Li2Zn3O4 (space group P-4m2), partner: Pt(111) | DFT (r2SCAN) | r²SCAN adhesion energy per unit area on platinum (111) 0.70 J/m^2 | wetting ratio with the platinum (111) surface calculated using the r²SCAN meta-GGA 0.20